Computed values

When the (110) face of Ba2MnO6Po [#225] (8.7 Å thin film) is calculated with r²SCAN (remark: not the ground state), the work function is 4.31 eV.
We ran r²SCAN on the (101) surface of HfTa4Nb5 [P4/mmm] (6.4 Å film) and found that its mean nearest-neighbour (NN) spacing is 2.705 Å, its slab thickness between the outermost nuclei is 5.496 Å and its smallest interatomic separation is 2.558 Å.
We ran r²SCAN on a neutral Yb antisite on the Zn site (Yb_Zn) (site 1 of 3) in YbZn11 [#141] (24-site supercell) and found that its mean radial displacement of the defect's first coordination shell (positive outward) is 0.069 Å and its largest displacement of a host atom is 0.096 Å.
We ran PBEsol+SOC on CoF6Rb2 [#225] and found that its calculated bandgap is 0.00 eV.
When the (110) face of Ir3Rh5 [#123] (3.8 Å thin film) is calculated with HISS, the density of electronic states g(E) within roughly 0.2 eV on either side of the Fermi level is 0.996 states/eV per atom.
When the (100) face of KMnTe2 [#119] (10.7 Å thin film) is calculated with HSE06 (remark: doubtful: it includes the strain energy of another functional's geometry), the surface energy γ is 0.39 J/m².
When Sb at the S position (Sb_S) (site 1 of 3) in enargite-type copper thiophosphate (site fraction 1/16) is calculated with r²SCAN, the calculated largest gap near EF is 0.456 eV and the calculated HOMO-LUMO energy gap ΔEHL is 0.043 eV.
We ran r2SCAN+D3(BJ) on P at the Se position (P_Se) (site 2 of 2) in Cd2SSe3Zn2 [#38] (site fraction 1/12) (remark: doubtful: it includes the strain energy of another functional's geometry) and found that its substitution energy is 2.23 eV.
When Cl substituting for S (site 6 of 7) in W2V2S7Se [P3m1] (1 in 21) is calculated with PBEsol+DMFT, the maximum long-time d-shell magnetic moment in the paramagnetic phase is 0.595 μ_B and the largest instantaneous d-shell magnetic moment is 1.902 μ_B.
When the (11-20) face of dizirconium carbide (Zr2C) [#166] (8.3 Å thin film) is calculated with r²SCAN, the work function is 3.01 eV.
We ran GGA-PBEsol on the (100) face of Cu2GeSeTe2 [#44] (8.5 Å thin film) and found that its surface energy γ is 0.41 J/m².
When a neutral As interstitial (As_i) in Al4AsSb3 [#121] (32-site supercell) is calculated with rev-vdW-DF2, the calculated largest gap near EF is 0.536 eV and the calculated HOMO-LUMO energy gap ΔEHL is 0.000 eV.